Relaxed structures from a DFT study of a free-standing 1.84 nm thick (100) film of NbP (I41md); 11 atomic layers

They can include metastable forms, forms that only their symmetry keeps from distorting, and reference structures, such as a clean host or a free molecule. Many lattices were held, and may come from another functional.

A film (22 Nb and 22 P atoms), relaxed in PBEsol:
44
Lattice="3.3501 0 0 0 11.4742 0 0 0 31.8" pbc="T T F"
P 0 4.544 7.681
P 1.675 7.575 7.653
Nb 0 0.201 7.77
Nb 1.675 2.729 7.759
Nb 1.675 5.687 9.19
Nb 0 8.598 9.216
P 1.675 10.586 9.258
P 0 1.947 9.403
P 0 4.812 10.931
P 1.675 7.651 10.887
Nb 1.675 2.899 11.001
Nb 0 11.47 10.967
P 0 1.92 12.627
Nb 1.675 5.749 12.571
Nb 0 8.602 12.562
P 1.675 10.511 12.606
P 0 4.797 14.24
P 1.675 7.664 14.238
Nb 1.675 2.888 14.263
Nb 0 11.467 14.256
P 0 1.922 15.9
Nb 1.675 5.743 15.9
Nb 0 8.609 15.9
P 1.675 10.516 15.9
Nb 1.675 2.888 17.537
Nb 0 11.467 17.544
P 0 4.797 17.56
P 1.675 7.664 17.562
P 0 1.92 19.173
Nb 1.675 5.749 19.229
Nb 0 8.602 19.238
P 1.675 10.511 19.194
Nb 1.675 2.899 20.799
Nb 0 11.47 20.833
P 0 4.812 20.869
P 1.675 7.651 20.913
P 0 1.947 22.397
P 1.675 10.586 22.542
Nb 1.675 5.687 22.61
Nb 0 8.598 22.584
Nb 0 0.201 24.03
Nb 1.675 2.729 24.041
P 0 4.544 24.119
P 1.675 7.575 24.147

A film (22 Nb and 22 P atoms), relaxed in r2SCAN:
44
Lattice="3.3501 0 0 0 11.4742 0 0 0 31.8" pbc="T T F"
P 0 4.552 7.534
P 1.675 7.584 7.543
Nb 1.675 2.726 7.648
Nb 0 0.215 7.66
Nb 1.675 5.693 9.079
Nb 0 8.591 9.122
P 1.675 10.588 9.163
P 0 1.945 9.314
P 1.675 7.647 10.821
Nb 1.675 2.894 10.936
P 0 4.815 10.852
Nb 0 11.472 10.899
Nb 1.675 5.748 12.522
Nb 0 8.598 12.517
P 0 1.918 12.583
P 1.675 10.514 12.56
Nb 1.675 2.884 14.242
P 0 4.798 14.217
P 1.675 7.657 14.215
Nb 0 11.468 14.235
P 0 1.918 15.9
Nb 1.675 5.741 15.9
Nb 0 8.602 15.9
P 1.675 10.516 15.9
Nb 1.675 2.884 17.558
P 0 4.798 17.583
P 1.675 7.657 17.585
Nb 0 11.468 17.565
P 0 1.918 19.217
P 1.675 10.514 19.24
Nb 1.675 5.748 19.278
Nb 0 8.598 19.283
Nb 1.675 2.894 20.864
P 0 4.815 20.948
Nb 0 11.472 20.901
P 1.675 7.647 20.979
P 0 1.945 22.486
P 1.675 10.588 22.637
Nb 1.675 5.693 22.721
Nb 0 8.591 22.678
Nb 0 0.215 24.14
Nb 1.675 2.726 24.152
P 0 4.552 24.266
P 1.675 7.584 24.257

A film (22 Nb and 22 P atoms, net moment 1.4 μB), relaxed in r2SCAN:
44
Lattice="3.3501 0 0 0 11.4742 0 0 0 31.8" pbc="T T F"
P 0 4.569 7.546
P 1.675 7.592 7.542
Nb 1.675 2.754 7.644
Nb 0 0.194 7.658
Nb 1.675 5.701 9.086
Nb 0 8.583 9.132
P 1.675 10.57 9.167
P 0 1.944 9.302
P 1.675 7.643 10.829
Nb 0 -0.001 10.896
Nb 1.675 2.89 10.924
P 0 4.812 10.856
Nb 1.675 5.744 12.524
Nb 0 8.598 12.519
P 0 1.917 12.578
P 1.675 10.514 12.558
Nb 1.675 2.882 14.239
P 0 4.796 14.219
P 1.675 7.658 14.215
Nb 0 11.469 14.233
P 0 1.918 15.9
Nb 1.675 5.742 15.9
Nb 0 8.602 15.9
P 1.675 10.518 15.9
Nb 1.675 2.882 17.561
P 0 4.796 17.581
P 1.675 7.658 17.585
Nb 0 11.469 17.567
P 0 1.917 19.222
P 1.675 10.514 19.242
Nb 1.675 5.744 19.276
Nb 0 8.598 19.281
Nb 0 -0.001 20.904
Nb 1.675 2.89 20.876
P 0 4.812 20.944
P 1.675 7.643 20.971
P 0 1.944 22.498
P 1.675 10.57 22.633
Nb 1.675 5.701 22.714
Nb 0 8.583 22.668
Nb 0 0.194 24.142
Nb 1.675 2.754 24.156
P 0 4.569 24.254
P 1.675 7.592 24.258
